DFT results

When Ta2NbW13 in Amm2 is calculated with MACE-MPA-0 (machine-learned potential), the transverse acoustic velocity v_T in polycrystalline form is 2.751 km/s and the elastic Debye temperature θ_D is 361.3 K.
We ran MACE-MPA-0 (machine-learned potential) on Zn2AlInN2O2 in Pc and found that its transverse acoustic velocity v_T in polycrystalline form is 3.198 km/s and its elastic Debye temperature θ_D is 455.7 K.